A surface Ru atom (bonded to 9 Ru, and to Ru of the adsorbate; level with the adsorbate-free surface's top heavy atom) beside intact adsorbed RuCp2 on bare Ru(0001) surface (coverage 0.99 per nm²) was studied in PBEsol ΔSCF on r2SCAN+rVV10 geometries (remark: its lab check passed, but had no case like this; partly dissociated, with a bond stretched by over 18%; at best metastable, as a reacted form is lower), where its core-level Ru 3d5/2 binding energy (from the Fermi level, calibrated to one measured line) equals 279.68 eV and its core-level Ru 3d5/2 binding-energy shift (relative to the substrate's own line) equals -0.31 eV.
A surface Ru atom (bonded to 6 Al and 4 Ru, and to O of the adsorbate; 0.2 Å above the adsorbate-free surface's top heavy atom; one of 2 alike) beside intact adsorbed O2 on clean RuAl(110) (coverage 1.00 per nm²) was studied in PBEsol ΔSCF on r2SCAN+rVV10 geometries (remark: its lab check passed, but had no case like this; its calibration, in a metal, may not carry over; at best metastable, as a reacted form is lower), where its core-level Ru 3d5/2 binding energy (from the Fermi level, calibrated to one measured line) equals 279.26 eV.